First-principles data

According to GGA-PBE, Ca2Cu2In (space group P4/mbm) has a volumetric mass density of 4.67 g/cm^3, an energy above the convex hull of competing phases of 37 meV per atom, an E_coh of 2.88 eV/atom and a DOS(E_F) of 0.58 per eV per atom.
At the r2SCAN+U level, LiNi2SbO6 (space group R3) shows a volumetric mass density of 5.69 g/cm^3 and an energy above the convex hull of competing phases of 36 meV per atom.